Computed values

[HSE06 ΔSCF on r²SCAN+rVV10 geometries] bare α-Al2O3(0001), surface O atom (bonded to 3 Al, and to Zr of the adsorbate; 0.1 Å below the adsorbate-free surface's top heavy atom; O-Al 1.79 to 2.00 Å, O-adsorbate Zr 2.31 Å) beside intact adsorbed ZrCl4, coverage 0.73 per nm² (remark: its lab check passed, but had no case like this): O 1s core-electron binding energy (CEBE) from the adsorbate-free substrate's vacuum level on a scale anchored to one measured line = 536.09 eV, O 1s relative binding energy (substrate line set to zero) = 0.85 eV
[r²SCAN with spin–orbit coupling + Boltzmann transport with a constant mean free path] CaMgPd (No. 62), r2SCAN structure, axes b < a < c (remark: the same calculation in r2SCAN missed its lab check): apparent carrier concentration from the magnitude of the mean Hall coefficient at 295 K = 7.11 ×10²² cm⁻³, 295 K Hall mobility per nm of MFP = 0.530 cm²/(V s)
[r²SCAN+rVV10] gaseous chlorodimethylaluminium (AlMe2Cl), C atom (bonded to 3 H and Al; one of 2 alike), isolated molecule: bonded C–H distance = 1.09 Å, bonded C–Al distance = 1.94 Å
[B3LYP-D4/C-PCM] fourth transition state in the aqueous cleavage of the Ti-O bond of Ti(OH)2F-OTi(OH)3 (a cluster model of TiO2) by H2O2 (keeping its O-O bond), 3 further explicit waters, etchant at 1 mol/L, a path on which the metal first binds the new group; at this point: H transfer: Ti–O(leaving group) distance = 1.899 Å, abs(ν_imag) = 756 cm^-1
[PBEsol on rescaled r²SCAN geometries] OsAl (Pm-3m), N trapped at a vacancy of Os, N next to 2 Al and 3 Os (remark: not checked against measurements): binding energy E_b between the vacancy and the N interstitial (zero-point vibrations omitted, positive if binding is favourable) = 0.61 eV, E_b(N–vacancy) for interstitial N (positive = bound, incl. r²SCAN ZPE) = 0.61 eV
[PBEsol] a single Cu adatom at a close-packed step, with Al in every second site of its edge, of Cu(100) (remark: the same calculation in r2SCAN+rVV10 missed its lab check on metal adatoms; the added element's arrangement is assumed): E_ads at the step foot (vs. free atom, negative = bound) = -3.795 eV
[transition-state theory on optB88-vdW//r²SCAN+rVV10] bare (001) face of TiSi₂ in the C54 structure (Strukturbericht notation), MoO2Cl2 adsorbed on a full inhibitor layer of ethanol (bound by EtOH → C2H5O* + H*; 5.1 per nm²), less one molecule per cell,, 1.57 nm² cell, gas at 10 Pa (remark: not checked against measurements; the slab has a lower form; with estimated vibrations): log10(θ) at adsorption-desorption equilibrium for the intact molecule, 400 °C, reactions ignored = -1.4
[ωB97M-V//ωB97X-D3(BJ)] dissociative electron attachment to gas-phase CdS yielding S⁻ and Cd (remark: not checked against measurements): thermochemical threshold E_th(0 K) = -1.08 eV
[r²SCAN ΔSCF on r²SCAN+rVV10 geometries] bare Mo(110), surface Mo atom (bonded to H and 10 Mo, and to C and Si of the adsorbate; 0.1 Å above the adsorbate-free surface's top heavy atom; one of 2 alike) beside reacted SiMe3Cl (split into C3H9Si (on Mo) and Cl (on Mo)), coverage 0.89 per nm² (remark: its lab check passed, but had no case like this; other products may be lower): molybdenum 3d5/2 electron binding energy below the Fermi level after calibration against a single experimental peak = 227.82 eV, Mo 3d5/2 relative binding energy (substrate line set to zero) = -0.08 eV, ΔBE_initial(Mo 3d5/2) vs. substrate peak = 0.04 eV, final-state contribution to the Mo 3d5/2 core-level shift relative to the substrate peak = -0.12 eV
[ωB97M-V//ωB97X-D3(BJ)] gas-phase dissociative electron attachment e⁻ + LaCl2(NEtMe) → LaCl(NEtMe)⁻ + Cl (remark: not checked against measurements): thermochemical threshold E_th(0 K) = 4.60 eV
[ωB97M-V/C-PCM//B3LYP-D4] aqueous-phase reaction between Si(OH)₃(NH₂) and H₂SO₄ giving Si(OH)₃(OS(O)₂(OH)) and NH₃, undissociated molecules at 1 mol/L in pure water, no explicit solvent (remark: checked against only a few measurements): ΔG at 25 °C = -35.7 kJ/mol
[PBEsol] ZrO₂:Ce (Pca2₁, Ce on 6.25% of cation sites), (111) film at -1% biaxial strain, one quasi-random Zr30Ce2O64 cell, uniform polarization reversal through the tetragonal structure (remark: not checked against measurements): switching barrier E_b = 33.2 meV per formula unit, energy difference between the reversed and initial states at fixed dopant positions = 4.9 meV per formula unit, spontaneous polarisation along c, taken as half the switched charge = 53.5 μC/cm²
[LDA] Y-doped wurtzite GaN with Y on 16.7% of cation sites, (0001) film at 0% biaxial strain, one quasi-random Ga40Y8N48 cell (remark: not checked against measurements): kt2 (electromechanical coupling) = 5.9 %
[ωB97M-V//r²SCAN+rVV10] chlorinated monoclinic HfO2(-111), with 9.2 Cl per nm², reaction Hf(HCOO)3* + Cl* → Hf vacancy + HfCl(HCOO)3(g) at a top Hf atom (originally bonded to 4 O and 3 Cl), 1.31 nm² cell (remark: not checked against measurements; includes the strain of a crowded layer; may include a rearrangement of the surface): etch product desorption energy = 3.59 eV
[r²SCAN+rVV10] ZrO₂:Ti (Pca2₁, Ti on 6.25% of cation sites), (001) film at -1% biaxial strain, one quasi-random Zr30Ti2O64 cell, uniform polarization reversal with oxygen crossing the cation planes, through Pbcm (remark: not checked against measurements): switching barrier E_b = 113.6 meV per formula unit, energy difference between the reversed and initial states at fixed dopant positions = 0.1 meV per formula unit, spontaneous polarisation along c, taken as half the switched charge = 66.1 μC/cm²
[r²SCAN+rVV10//rev-vdW-DF2] H-elimination step cyclo[CH₂CH₂CH₂CH₂CH]* → cyclo[CH₂CH₂CH₂CHCH]* + H* on a CoSi₂(110) slab with Co/Si termination (remark: the same calculation in rev-vdW-DF2 missed its lab check): activation energy from the adsorbed reactant = 0.55 eV
[r²SCAN+rVV10] fluorinated monoclinic-phase ZrO₂(001), 7.5 bridging F per nm², after adsorbing 0.9 HF per nm², 1.07 nm² cell (remark: from a provisional projection): mean F-Zr ICOHP for added fluorine bonded to 1 Zr = -6.38 eV, ICOBI_avg (F–Zr) for added F with 1 F–Zr bonds = 0.80
[transition-state theory on HSE06-D3(BJ)//r²SCAN+rVV10] fluorinated anatase TiO2(001), with 4.7 terminal F per nm², etch step *TiF + *O + HF(g) + H2O(g) → *TiF-F + *O-H + H2O(g) (HF splitting its H-F bond over TiF and O, with H2O as the proton's relay), 1.28 nm² cell (remark: not checked against measurements; a barrierless path may exist; a higher saddle may lie on the way; the products lie above the transition state; the saddle covers only a later part of the step): log10 of the rate constant of crossing the barrier in s⁻¹ from the start of the path, 25 °C = 11.0, log10 of the rate constant of crossing the barrier in s⁻¹ from the start of the path, 250 °C = 11.6, log10 of the rate constant of crossing the barrier in s⁻¹ from the start of the path, 600 °C = 11.8
[r²SCAN-D4//ωB97X-D3(BJ)] e + CHBrI → Br + CHI+ + 2e (dissociative ionization, gas phase) (remark: not checked against measurements): thermochemical threshold E_th(0 K) = 11.75 eV
[r²SCAN] amorphous In-Ga-Zn-O (In:Ga:Zn = 4:2:3), O atom (bonded to 2 In and 1 Ga at 1.84 to 2.17 Å), defect-free, quenched sample 6 (remark: such values missed their lab check; a learned potential made the glass): ¹⁷O quadrupole coupling C_Q (eQV_zz/h) = -3.62 MHz, quadrupole asymmetry parameter η = 0.61
[LC-ωPBE-D3(BJ)/SMD//B3LYP-D4 with no outer waters] formation of [WO(C₂O₄)(OH)₂(H₂O)] from [WO₂(OH)₂(H₂O)₂] and C₂H₂O₄ in aqueous solution with release of 2 H₂O, ligand, in any protonation state: oxalate (remark: not checked against measurements, and ωB97M-V/SMD's mean absolute error on binding constants is 8.1 log units): log10 equilibrium constant (25 °C) = 5.7
[scalar-relativistic r²SCAN] free pair of neutral boron and titanium atoms, lowest electronic state found, spin-unrestricted: difference between the numbers of majority- and minority-spin electrons at 0.35 Å = 1, difference between the numbers of majority- and minority-spin electrons at 0.4 Å = 1, difference between the numbers of majority- and minority-spin electrons at 0.45 Å = 1, difference between the numbers of majority- and minority-spin electrons at 0.5 Å = 1, difference between the numbers of majority- and minority-spin electrons at 0.6 Å = 1, difference between the numbers of majority- and minority-spin electrons at 0.7 Å = 1
[ωB97M-V//ωB97X-D3(BJ)] the gas-phase dissociation ZrCl4(CO)⁻ → ZrCl4⁻ + CO (remark: not checked against measurements): energy of dissociation at 0 K = 0.56 eV
[transition-state theory on optB88-vdW//r²SCAN+rVV10] NH₂-functionalized α-cristobalite SiO₂(101) (4.9 groups nm⁻²), reaction NH2* + BuSH → SBu* + NH3 (BuSH = butanethiol), 1.63 nm² cell, gas at 10 Pa (remark: r2SCAN+rVV10 missed its lab check on sticking probabilities; a higher saddle may lie on the way; the slab has a lower form; the surface is metastable, as it has a lower form): Arrhenius activation energy of the reaction from the adsorbed state at 250 °C = 1.06 eV, common logarithm of the forward reaction rate coefficient (per second, from the adsorbed state) at 250 °C = 0.6, log10 of the back-reaction rate constant in s⁻¹ at 250 °C = 11.7, log10 of the reaction probability per surface collision at 250 °C = -9.9
[scalar-relativistic CCSD(T)] free pair of neutral zinc and gold atoms, lowest electronic state found, relative to the separate atoms (remark: not checked against measurements): potential energy of interaction with the atoms 1.5 Å apart = 18.61 eV, potential energy of interaction with the atoms 1.6 Å apart = 11.19 eV, potential energy of interaction with the atoms 1.8 Å apart = 3.374 eV, potential energy of interaction with the atoms 2 Å apart = 0.286 eV, potential energy of interaction with the atoms 2.2 Å apart = -0.780 eV
[r²SCAN + a wind-force scattering model] Ni₅Al₃ (No. 65), migration of a lattice Ni atom into a neighboring V_Ni site, 2.64 Å jump with fractional vector 0.03, -0.25, 0.5, from the 4e Ni site to the 4h Ni site, with the a axis shorter than b (remark: this method missed its lab check; its sign is often wrong in transition metals): electron-wind coefficient K = Z*_wind ρ for current along the jump (negative for a push along the electron flow) = -52 micro-ohm cm, K (= Z*_w·ρ, I ∥ b, negative along the electron flow) = -3 micro-ohm cm, electromigration wind coefficient K, ρ × Z*_wind, with j ∥ c (negative = force in the direction of electron flow) = -99 micro-ohm cm
[RPBE-D3//r²SCAN+rVV10] MeNH2 adsorbed on bare Ge(100), with buckled dimers (p(2×2)), coverage 0.78 per nm², intact (remark: the same calculation in r2SCAN+rVV10 missed its lab check): adsorption energy, defined as E(adsorbate/surface) − E(surface) − E(free adsorbate) = -1.09 eV
[r²SCAN+rVV10] wurtzite GaN alloyed with Ca and Zr at 8.33% and 8.33% of the cation sites, respectively, stress-free, one quasi-random Ga40Ca4Zr4N48 cell (remark: not checked against measurements): clamped static relative permittivity perpendicular to the c axis = 10.58, ε_zz (static, z ∥ c) at constant strain = 12.61
[DD-PBE0 on HSE06 geometries] Si-I, Te-vacancy complex, charge +1, spin 1/2, about Cs symmetry, nucleus: Si with 4 Si at 2.35 to 2.36 Å, 5.9 Å from the atom with the most spin: site spin magnetisation (Voronoi-cell integration) = 0.015 electrons
[r²SCAN] low-density amorphous InGaZnO₄ (5.24 g/cm³), O atom (bonded to 4 In; 3.50 Å from the defect) at interstitial H (charge +1; as a hydroxyl; nearest metals Ga at 2.4 Å, In at 2.6 Å, Zn at 3.2 Å, Zn at 3.4 Å and Ga at 3.8 Å) (remark: not checked against measurements; a learned potential made the glass; the structure isn't a minimum in HSE06; without the cell's charged background, about 0.2 eV higher per unit of positive charge; with the core hole its sign may differ): initial-state contribution to the O 1s binding energy shift from the average over O atoms in the defect-free film = 0.45 eV, initial-state ΔBE(O 1s) vs. the same atom without the defect = 0.51 eV
[LAK on r²SCAN geometries] amorphous In-Ga-Zn-O (In:Ga:Zn = 2:1:2), O atom (bonded to 2 Ga and 1 Zn; 3.78 Å from the defect) at interstitial H (charge -1; as H on metal; nearest metals Zn at 1.6 Å, In at 2.1 Å, Zn at 2.5 Å, Ga at 2.5 Å and Zn at 3.2 Å) (remark: such values missed their lab check; a learned potential made the glass; usually not the lowest form at this charge; includes a lasting rearrangement of the glass): ¹⁷O quadrupole coupling C_Q (eQV_zz/h) = 4.37 MHz
[B2GP-PLYP-D3(BJ)//ωB97X-D3(BJ)] gas-phase ion-pair formation e⁻ + Ti(NH2)(NMe2)2 → Ti(NMe2)2⁺ + NH2⁻ + e⁻ (remark: not checked against measurements): thermochemical threshold E_th(0 K) = 9.15 eV